Computed values

r2SCAN gives Zr2InAl (space group P4/mmm) (+1% biaxial strain in the (100) plane) a lattice constant c of 8.793 Å, a density of 6.458 g/cm³, a mean distance to the nearest neighbour of 2.998 Å, a shortest distance from Zr to its first shell of neighbours of 2.979 Å, a longest distance from Zr to its first shell of neighbours of 3.213 Å and a strain normal to the (100) plane of -0.601 %.
r2SCAN gives Cd3BeS3Se (space group P3m1) (at 1 GPa) a lattice constant a of 3.973 Å, a lattice constant c of 13.46 Å, a density of 4.706 g/cm³, a mean distance to the nearest neighbour of 2.403 Å and a mean distance from the Be site to its 4 nearest neighbours of 2.321 Å.
r2SCAN gives ZnCdO2 (space group I41/amd) a volume of 11.6 Å³ per atom.
r2SCAN+SOC gives AgSr4As (space group P2/m) (on the lattice of Ba4AgAs) a density of states within about 0.2 eV of the Fermi level of 0.657 states/eV per atom.
HSE06 predicts that LaMnSbO6 (space group P312) has a volume of 13.1 Å³ per atom.
PBEsol predicts that Cu3Ir2Mo3 (space group Amm2) has an elastic Debye temperature of 288.1 K.
HSE06 gives HgCl2 (space group P3m1) (on the lattice of HgBr2) a theoretical smallest direct gap of 3.332 eV. In the lab, unstrained HgCl2 (Pnma) shows a band gap of 4.4 eV.
optB86b-vdW gives Mo3W2 (space group Fmmm) a density of states within about 0.4 eV of the Fermi level of 0.580 states/eV per atom.